First-principles data

## NaLi2CeBi2 (P-3m1)
r²SCAN+rVV10 results
net magnetic moment μ: 0.00 μB/atom